{"formula": "Mo(110)/m-HfO₂(010)/Mo(110) MIM structure with 5.6 added oxygen atoms per nm²", "case": "Mo atom (bonded to 1 O at 2.15 Å and 10 Mo at 2.56 to 3.19 Å; 2.2 Å from the defect's centre; in the electrode's outer plane) at an O vacancy (1.7 Å into the monoclinic HfO2(010) from the electrode's outer plane) in a stack", "xc": "r²SCAN ΔSCF", "remark": "atoms' shifts narrowly missed their lab check; one small model of the interface", "Mo 3d chemical shift relative to the same atom in the absence of the defect [eV]": -0.31}